Calculated properties

PBE gives PbTa2O6 (lead metatantalate) (C2/c) a net moment of 0.00 μB per atom. r2SCAN+rVV10 predicts that B2 C2 La1 (P4/mbm) has a shear modulus of 122.7 GPa and a Young's modulus of 297 GPa.